Q: What does PBE give for LaAgZnAs₂ [P3m1] (+5.4% shear strain between [1-100] and [0001])?
A: The energy relative to the unstrained cell is 1.641 meV/atom and the shear stress is 0.649 GPa.

Q: What does PET-MAD-S 1.6 (machine-learned potential) give for příbramite (CuSbSe2) [Pnma] (-1.2% biaxial strain in the (010) plane)?
A: The energy relative to the unstrained cell is 1.449 meV/atom and the mean in-plane stress, positive in tension is -0.805 GPa.